First-principles data

| Formula | Space group | Case | Theory | Remark | Result |
|---|---|---|---|---|---|
| zincblende gallium monophosphide | - | Si_{Ga}-Vac_{P} associate, charge-state-specific ground-state geometry | DD-r2SCAN | not checked against measurements | P_min (q = 0), lowest principal value of the elastic dipole tensor Pij (P > 0 for expansion) -18.6 eV; P2 (q = 0), elastic dipole tensor eigenvalue with P1 ≤ P2 ≤ P3 (positive for expansion) -8.0 eV; maximum eigenvalue of the elastic dipole tensor Pij for q = 0 (positive = expansive) 2.0 eV |
| non-crystalline InGaZnO4 | - | O atom (bonded to 1 In, 1 Ga and 2 Zn at 1.88 to 2.18 Å), defect-free quenched configuration #3 | HSE06 on r2SCAN geometries | such values missed their lab check; a learned potential made the glass | C_Q(¹⁷O) -3.31 MHz |
| first-order saddle point on the gas-phase ligand-exchange pathway from MoO2I2 + SiH2Cl2 to MoO2ClI + SiH2ClI | - | on the S = 0 spin surface | ωB97X-D3(BJ) | - | length of the developing silicon–iodine bond 2.72 angstrom; Mayer bond order (MBO) of the Si–I bond being formed 0.62 |
| OH⁻-mediated Y–O bond scission in the Y2O3 model cluster Y(OH)F(H2O)-OY(OH)2(H2O) in water | - | reactants plus 3 explicit H2O, etchant conc. 1 M, hydrolysis route | PBE0-D3(BJ)/SMD//B3LYP-D4 | this method missed its lab check; the change with temperature is unreliable; the metal has fewer neighbors than in many solids, so may react far more easily than its film; the metal may hold too few waters; ωB97M-V's barriers on metals are below measured ones; forms with a further bridge, which can be much lower, were left out | log10(k_Eyring/s⁻¹) per bond at 80 °C with 1 mol/L etchant 8.0 |
| gaseous CoClBr | - | name: bromochlorocobalt | ωB97X-D3(BJ) | - | net atomic charge of cobalt in the Hirshfeld scheme 0.41 e; net atomic charge of chlorine in the Hirshfeld scheme -0.22 e; net atomic charge of bromine in the Hirshfeld scheme -0.19 e; Hirshfeld spin density on Co 2.68; Hirshfeld spin density on Cl 0.16; Hirshfeld spin density on Br 0.16 |
| [1-210](10-12) symmetric tilt GB (tilt axis, then GB plane) in hcp Ru | - | - | r²SCAN | - | minimum Ru–Ru separation 2.53 angstrom |
| dissociative ionization of gaseous NF2Cl into NF2 + Cl⁺ + 2 e⁻ by electron impact | - | - | r2SCAN-D4//ωB97X-D3(BJ) | not checked against measurements | thermochemical reaction threshold ΔE(0 K) 14.47 eV |
| Hf(OtBu)4 adsorbed on TiN(111), with a full layer of O in the places of the next N, and H on one O in three | - | non-dissociative adsorption, θ = 0.62 nm⁻² | r2SCAN+rVV10 | an idealized termination; at best metastable, as a reacted form is lower in r2SCAN+rVV10 | adsorption-induced deformation energy of the surface 0.87 eV; deformation energy of the adsorbate 1.75 eV; interaction energy of the deformed adsorbate and surface -4.33 eV; non-local dispersion part of the adsorption energy -1.34 eV |
| reaction Co(cyclo[CCHCHCHCH])* → Co* + cyclo[CCHCHCHCH]* on Co/Si-terminated CoSi(100) precovered with 15.4 Si per nm² | - | lateral cell area: 1.17 nm² | r2SCAN+rVV10//rev-vdW-DF2 | this method puts whole depositions too far uphill; the surface itself rearranges; the layer rearranges into a higher form than its reference, and a lower one may exist; the slab's lower magnetic state isn't used | ΔrE for separately adsorbed species -0.51 eV |
| Y2Rh3Ge (yttrium rhodium germanide) | No. 166 | (11-20) single crystal, transport along [1-10-1], fully diffuse surface scattering (p = 0) | r2SCAN + a Boltzmann size-effect model | not checked against measurements; its bulk resistivity comes from a calculation that missed its lab check | 295 K resistivity of a square nanowire, 5 nm × 5 nm cross-section 50.8 μΩ·cm; 295 K resistivity of a square nanowire, 10 nm × 10 nm cross-section 38.2 μΩ·cm; 295 K resistivity of a square nanowire, 20 nm × 20 nm cross-section 31.7 μΩ·cm |
| bare W(110) surface | - | reaction HfCl4 → HfCl3* + Cl* at a full inhibitor layer of butylphosphonic acid (bound by BuPO3H2 → PC4H10O3* + ½ H2; 5.4 per nm²), 10 Pa gas pressure, 1.48 nm² cell | transition-state theory on rev-vdW-DF2//r2SCAN+rVV10 | not checked against measurements; from a constrained structure, not a true saddle; the inhibitors move aside, over an unknown barrier; the top may be a constrained point on the way into the layer; with estimated vibrations | Arrhenius activation energy Ea with the adsorbed state as initial state, T = 250 °C 1.98 eV; log10 of the rate constant from the adsorbed state in s⁻¹ at 250 °C -7.0; log10(forward TOF / s⁻¹) at 250 °C, without the back reaction -16.6 |
| bare NiSi(010), in the setting Pnma, whose b is the shortest axis | - | C atom (bonded to 3 H and O) of intact adsorbed SiMe3(OMe), coverage 0.89 per nm² | RPBE ΔSCF on r2SCAN+rVV10 geometries | not checked against measurements; the thin slab distorts; the surface is metastable, as it has a lower form | core-level C 1s binding-energy shift (relative to C bonded to 3 H and O in gaseous SiMe3(OMe), after adding the adsorbate-free surface's work function) -0.72 eV |